crystal; system; functional; remark; work function of the bare surface [eV]
clean Cu(111); ordered monolayer of the thiol C8H18S (R-SH → RS* + ½ H2, R = octyl), packing density 5.21 molecules/nm², 2 per supercell; optB88-vdW on rev-vdW-DF2 geometries; "not checked against measurements; noisy by about 0.05 eV"; 5.08